DFT-r2SCAN run on Ba4ZnIr3O12 (barium zinc iridium oxide) in No. 166 finished: electrons per atom (filled shells, O 2p) = 5.0, band centre from the Fermi level (filled shells, O 2p) = -3.85 eV
r2SCAN+rVV10 run on C4H10N8O8 in No. 14 finished: electrons per atom (filled shells, C 2p) = 2.8, band centre from the valence band top (filled shells, C 2p) = -5.30 eV, electrons per atom (filled shells, H 1s) = 0.6, band centre from the valence band top (filled shells, H 1s) = -6.20 eV, electrons per atom (filled shells, O 2p) = 4.4, band centre from the valence band top (filled shells, O 2p) = -3.01 eV
DFT-r2SCAN run on Sc2Rh4GaGe (scandium rhodium gallium germanide) in No. 123 finished: electrons per atom (filled shells, Ga 4p) = 2.3, band centre from the Fermi level (filled shells, Ga 4p) = -3.99 eV, electrons per atom (filled shells, Ge 4s) = 1.4, band centre from the Fermi level (filled shells, Ge 4s) = -10.09 eV, electrons per atom (filled shells, Ge 4p) = 2.9, band centre from the Fermi level (filled shells, Ge 4p) = -4.57 eV
DFT-r2SCAN run on Ti5ZnGa4 intermetallic in No. 123 finished: electrons per atom (filled shells, Ga 4p) = 2.4, band centre from the Fermi level (filled shells, Ga 4p) = -3.30 eV
DFT-r2SCAN run on TlErF4 (thallium erbium fluoride) in No. 63 finished: electrons per atom (filled shells, Tl 6s) = 1.9, band centre from the valence band top (filled shells, Tl 6s) = -1.64 eV, electrons per atom (filled shells, Tl 6p) = 0.3, band centre from the valence band top (filled shells, Tl 6p) = -2.46 eV, electrons per atom (filled shells, Er 5d) = 1.0, band centre from the valence band top (filled shells, Er 5d) = -3.52 eV
r2SCAN+rVV10 run on C8H7Cl2NO in P21/c finished: electrons per atom (filled shells, N 2p) = 3.8, band centre from the valence band top (filled shells, N 2p) = -5.82 eV, electrons per atom (filled shells, Cl 3p) = 5.1, band centre from the valence band top (filled shells, Cl 3p) = -3.23 eV
DFT-r2SCAN run on LaPtCuGa2 intermetallic in No. 129 finished: electrons per atom (filled shells, Cu 3d) = 9.6, band centre from the Fermi level (filled shells, Cu 3d) = -3.39 eV, electrons per atom (filled shells, Ga 4s) = 1.2, band centre from the Fermi level (filled shells, Ga 4s) = -6.55 eV, electrons per atom (filled shells, Ga 4p) = 2.3, band centre from the Fermi level (filled shells, Ga 4p) = -2.88 eV
r2SCAN+U run on KFeCr2O8 (potassium iron chromium oxide) in No. 12 finished: electrons per atom (filled shells, O 2p) = 4.7, band centre from the valence band top (filled shells, O 2p) = -2.27 eV
DFT-r2SCAN run on Mo2CuGa5 intermetallic in No. 115 finished: electrons per atom (filled shells, Ga 4p) = 2.1, band centre from the Fermi level (filled shells, Ga 4p) = -4.10 eV
r2SCAN+rVV10 run on Na4Sc3CrTe8 (sodium scandium chromium telluride) in No. 166 finished: electrons per atom (filled shells, Sc 3d) = 1.7, electrons per atom (filled shells, Cr 3d) = 4.8, band centre from the valence band top (filled shells, Cr 3d) = -2.34 eV, electrons per atom (filled shells, Te 5s) = 1.8, band centre from the valence band top (filled shells, Te 5s) = -10.80 eV, electrons per atom (filled shells, Te 5p) = 4.8
DFT-r2SCAN run on HfTi2Ga4 intermetallic in No. 139 finished: electrons per atom (filled shells, Hf 5d) = 3.0, band centre from the Fermi level (filled shells, Hf 5d) = -1.95 eV, electrons per atom (filled shells, Ti 3d) = 3.0, band centre from the Fermi level (filled shells, Ti 3d) = -1.49 eV, electrons per atom (filled shells, Ga 4s) = 1.0, band centre from the Fermi level (filled shells, Ga 4s) = -6.97 eV
DFT-r2SCAN run on YPtCuGa2 in P4/nmm finished: electrons per atom (filled shells, Ga 4s) = 1.2, band centre from the Fermi level (filled shells, Ga 4s) = -6.88 eV, electrons per atom (filled shells, Ga 4p) = 2.4, band centre from the Fermi level (filled shells, Ga 4p) = -3.18 eV
DFT-r2SCAN run on Ti5As2S in No. 55 finished: electrons per atom (filled shells, Ti 3d) = 3.1, band centre from the Fermi level (filled shells, Ti 3d) = -2.01 eV, electrons per atom (filled shells, As 4s) = 1.5, band centre from the Fermi level (filled shells, As 4s) = -12.28 eV, electrons per atom (filled shells, As 4p) = 3.9, band centre from the Fermi level (filled shells, As 4p) = -4.36 eV
DFT-r2SCAN run on CaAuZn intermetallic in No. 62 finished: electrons per atom (filled shells, Au 5d) = 9.8, band centre from the Fermi level (filled shells, Au 5d) = -4.93 eV, electrons per atom (filled shells, Zn 3d) = 10, band centre from the Fermi level (filled shells, Zn 3d) = -7.50 eV
DFT-r2SCAN run on V2RhPd2Pt intermetallic in No. 26 finished: electrons per atom (filled shells, Pt 5d) = 8.9, band centre from the Fermi level (filled shells, Pt 5d) = -4.02 eV
DFT-r2SCAN run on ZrNbFe intermetallic in No. 38 finished: electrons per atom (filled shells, Zr 4d) = 3.0, band centre from the Fermi level (filled shells, Zr 4d) = -1.66 eV, electrons per atom (filled shells, Nb 4d) = 4.4, band centre from the Fermi level (filled shells, Nb 4d) = -1.91 eV, electrons per atom (filled shells, Fe 3d) = 6.7, band centre from the Fermi level (filled shells, Fe 3d) = -2.43 eV
DFT-r2SCAN run on BaAuGa intermetallic in No. 194 finished: electrons per atom (filled shells, Ba 5p) = 6.0, band centre from the Fermi level (filled shells, Ba 5p) = -13.82 eV, electrons per atom (filled shells, Au 5d) = 9.7, band centre from the Fermi level (filled shells, Au 5d) = -4.73 eV, electrons per atom (filled shells, Ga 4s) = 1.6, band centre from the Fermi level (filled shells, Ga 4s) = -6.01 eV
r2SCAN+rVV10 run on ordered BI2Br in No. 6 finished: electrons per atom (filled shells, B 2p) = 2.2, electrons per atom (filled shells, I 5p) = 5.0, band centre from the valence band top (filled shells, I 5p) = -1.69 eV, electrons per atom (filled shells, Br 4p) = 5.1, band centre from the valence band top (filled shells, Br 4p) = -2.66 eV
r2SCAN+U run on NiFeV4O12 (nickel iron vanadium oxide) in No. 5 finished: electrons per atom (filled shells, O 2p) = 4.8, band centre from the valence band top (filled shells, O 2p) = -4.18 eV
DFT-r2SCAN run on BaSr5Mg6 intermetallic in No. 65 finished: electrons per atom (filled shells, Ba 5p) = 6.0, band centre from the Fermi level (filled shells, Ba 5p) = -14.06 eV
DFT-r2SCAN run on CuAuGe in P4/nmm finished: electrons per atom (filled shells, Ge 4p) = 3.0, band centre from the Fermi level (filled shells, Ge 4p) = -3.86 eV
DFT-r2SCAN run on ZrSnTe (zirconium tin telluride) in No. 139 finished: electrons per atom (filled shells, Te 5s) = 1.7, band centre from the Fermi level (filled shells, Te 5s) = -12.37 eV, electrons per atom (filled shells, Te 5p) = 4.4, band centre from the Fermi level (filled shells, Te 5p) = -4.07 eV
DFT-r2SCAN run on Hf3Ti2Sn3 in P63/mcm finished: electrons per atom (filled shells, Hf 5d) = 3.1, band centre from the Fermi level (filled shells, Hf 5d) = -2.00 eV, electrons per atom (filled shells, Ti 3d) = 3.0, band centre from the Fermi level (filled shells, Ti 3d) = -1.37 eV, electrons per atom (filled shells, Sn 5s) = 1.3, band centre from the Fermi level (filled shells, Sn 5s) = -8.26 eV
DFT-r2SCAN run on CsPaO3 (cesium protactinium oxide) in No. 221 finished: electrons per atom (filled shells, O 2p) = 4.7, band centre from the valence band top (filled shells, O 2p) = -1.69 eV